Computed values

## CO₂ on low-cristobalite SiO₂(101) with OSiMe3 and OH densities of 2.4 and 2.4 per nm², respectively, adsorbed without dissociation, 0.61/nm²
rev-vdW-DF2//r2SCAN+rVV10 results
remark: not checked against measurements; one of several forms of this termination; at best metastable, as a reacted form is lower in r2SCAN+rVV10
adsorption energy (negative if bound): -0.32 eV

## SF₆ on CH₃-terminated Si(111), all top-layer Si dangling bonds capped by CH₃, adsorbed without dissociation, 0.87/nm²
RPBE-D3//r2SCAN+rVV10 results
remark: not checked against measurements
adsorption energy (negative if bound): -0.15 eV

## Sb(OEt)3 adsorbed on hydroxylated α-Al2O3(0001), with 15.3 bridging OH per nm², adsorbed without dissociation, 0.73/nm²
r2SCAN+rVV10 results
remark: not checked against measurements
adsorption energy (negative if bound): -1.40 eV